Calculated properties

| Compound | Space group | Case | Theory | Remark | Surface energy [J/m2] |
|---|---|---|---|---|---|
| As2In3P(100) surface | Imm2 | 4.3 Å thick | vdW-DF-C09 | doubtful: it includes the strain energy of another functional's geometry | 0.60 |
| Al3CuPd2(101) surface | P4/mmm | 8.6 Å thick | HSE | doubtful: it includes the strain energy of another functional's geometry | 1.75 |